| compound | symmetry | case | method | remark | result |
|---|---|---|---|---|---|
| Cd3HgTe6Zn2 | Cm | +3% biaxial strain parallel to (100), zero out-of-plane strain | Stillinger-Weber (force field) | without LO-TO splitting | highest phonon wavenumber at q = 0 (without LO–TO splitting) 247 cm^-1 |
| MnNi2O6 | P-31m | - | r²SCAN+rVV10 | - | volumetric mass density 5.001 g/cm³; nearest-neighbor distance averaged over all atoms 1.865 angstrom; lattice parameter a 4.839 angstrom; average distance d_avg from Ni to the 6 nearest atoms 1.863 angstrom |
| Cd4OS3 | P-43m | - | hybrid DFT (HSE06) | doubtful: it includes the strain energy of another functional's geometry | E_form -0.8 eV atom⁻¹ |
| Ti2Ru4RhAl3 | P4mm | - | DFT (r2SCAN) | - | E_form -0.9 eV atom⁻¹ |
| Co4IrMn | F-43m | - | DFT (PBEsol) | - | B_0 236 GPa |
| GeMg2N4Sn | Pmn2_1 | - | hybrid DFT (HSE06) | without LO-TO splitting | highest phonon wavenumber at q = 0 (without LO–TO splitting) 748 cm^-1 |
| Hg2MgTe3 | Cm | - | hybrid DFT (HSE06) | - | mean atomic volume 35 A^3/atom |
| AsIn3P2 | P-3m1 | - | DFT (PBEsol) | - | resistivity–mean free path product in the basal plane 10.88 10⁻¹⁶ Ω m²; product of resistivity and electron mean free path along the c direction 10.46 10⁻¹⁶ Ω m²; Voigt-Reuss-Hill Poisson ratio ν_VRH 0.301; longitudinal acoustic velocity (polycrystalline average) 4.508 km/s; v_t (polycrystal) 2.407 km/s; Debye characteristic temperature from elastic data 289.8 K |
| ZrTi5W2Zn4 | I4/mmm | - | DFT (r2SCAN) | - | volumetric mass density 8.227 g/cm³; nearest-neighbor distance averaged over all atoms 2.733 angstrom; lattice parameter a 4.527 angstrom; cell parameter along the c axis 18.91 angstrom; avg. NN distance at the Zr site (8 neighbors) 2.828 angstrom |
| MgPb2SnTe4 | R-3m | - | DFT (PBEsol) | - | CBM effective mass 0.15 mₑ |
| In2SSe2 | C2/m | - | DFT (PBEsol) | - | v_t (polycrystal) 2.098 km/s; Debye characteristic temperature from elastic data 236.7 K |
| Br6CdRhTl | P312 | - | DFT (LDA) | doubtful: it includes the strain energy of another functional's geometry | E_form -0.9 eV atom⁻¹ |
| W3S8O | Cmmm | at 8 GPa | DFT (r2SCAN) | without LO-TO splitting | highest phonon wavenumber at q = 0 (without LO–TO splitting) 593 cm^-1 |
| Ga2PtRh3 | P-3m1 | - | vdW-DF2 | - | density of states within about 0.2 eV of the Fermi energy 0.563 states/eV per atom |
| Br2Cl3In3Na2 | Cm | - | PET-MAD-S 1.6 (machine-learned potential) | - | E_form -1.3 eV atom⁻¹ |
| GeN4Sc2Zn | I-4 | +2.4% biaxial strain parallel to (110), zero out-of-plane strain | DFT (r2SCAN) | without LO-TO splitting | highest phonon wavenumber at q = 0 (without LO–TO splitting) 659 cm^-1 |
| AsB2P | P-4m2 | +0.75% biaxial strain parallel to (100) | DFT (r2SCAN) | - | lowest zone-center optical phonon frequency (negative if imaginary) 260.3 cm^-1 |
| CsAgBr2 | R-3m | - | hybrid DFT (HSE06) | - | calculated E_g^dir 3.685 eV |
| Au2BaSe4Sn | I222 | - | TASK | - | CBM effective mass 0.56 mₑ |
| GaInMg2 | P4/mmm | - | DFT (PBEsol) | - | density of states within about 0.2 eV of the Fermi energy 0.377 states/eV per atom |
| PbSe3TeZn3 | R3m | - | PET-OMAD-S (machine-learned potential) | without LO-TO splitting | highest phonon wavenumber at q = 0 (without LO–TO splitting) 215 cm^-1 |
| HfSe4Ti | C2/c | - | r²SCAN+rVV10 | - | volumetric mass density 6.336 g/cm³; nearest-neighbor distance averaged over all atoms 2.583 angstrom; lattice parameter a 12.28 angstrom; unit-cell edge length b 7.316 angstrom; cell parameter along the c axis 6.329 angstrom; cell angle beta (conventional cell) 90.03 degrees |
| Sr4PtPd | C2/m | - | optB88-vdW | - | lowest zone-center optical phonon frequency (negative if imaginary) 35.25 cm^-1 |
| Sn2PbSi | P-6m2 | - | SevenNet-l3i5 (machine-learned potential) | doubtful: it relaxed to a cell whose proportions differ from the given one's by over 8% | Voigt–Reuss–Hill shear modulus 9.46 GPa; Young's modulus E in the Hill approximation 26.15 GPa; stiffness matrix element C11 47.81 GPa; stiffness matrix element C12 27.58 GPa; stiffness matrix element C13 30.93 GPa; stiffness matrix element C33 62.30 GPa |
| Ca6S5Se | C2/m | under uniaxial strain of -1% in the [100] direction | vdW-DF3-opt2 | - | E_strain 0.674 meV per atom; stress along the uniaxial loading direction (positive for tension) -0.922 GPa |
| Ti5Pt3 | Cmmm | - | hybrid DFT (HSE06) | - | density of states within about 0.2 eV of the Fermi energy 0.636 states/eV per atom; Voigt–Reuss–Hill shear modulus 46.10 GPa; Young's modulus E in the Hill approximation 127.8 GPa; Voigt-Reuss-Hill Poisson ratio ν_VRH 0.387; longitudinal acoustic velocity (polycrystalline average) 4.778 km/s; v_t (polycrystal) 2.054 km/s |
| BaCu2O2 | I4_1/amd | +6.75% [001]/[100] shear strain | r²SCAN+D3(BJ) | - | low-frequency dielectric constant 14 |
| NbSnZr | I4/mmm | +3% biaxial strain parallel to (110), zero out-of-plane strain | MACE-MPA-0 (machine-learned potential) | - | lowest zone-center optical phonon frequency (negative if imaginary) 72.54 cm^-1 |
| Au9HfNb2 | P-3m1 | - | DFT (PBEsol) | - | B_0 174 GPa |
| AuGaHf | F-43m | - | MS2 | - | E_form -0.5 eV atom⁻¹ |
| Br2CsF2Rb | I4mm | at 1 GPa | DFT (r2SCAN) | - | lattice parameter a 4.104 angstrom; cell parameter along the c axis 19.74 angstrom; volumetric mass density 4.158 g/cm³; nearest-neighbor distance averaged over all atoms 2.558 angstrom; shortest Br–neighbor distance in the first coordination shell 2.350 angstrom; maximum first-shell bond length around bromine 2.649 angstrom |
| Zr2AgIn | P4/mmm | - | DFT (PBEsol) | - | orientationally averaged ρλ figure of merit 12.50 10⁻¹⁶ Ω m²; resistivity–mean free path product in the basal plane 10.06 10⁻¹⁶ Ω m²; product of resistivity and electron mean free path along the c direction 24.28 10⁻¹⁶ Ω m²; Voigt-Reuss-Hill Poisson ratio ν_VRH 0.317; longitudinal acoustic velocity (polycrystalline average) 4.558 km/s; v_t (polycrystal) 2.360 km/s |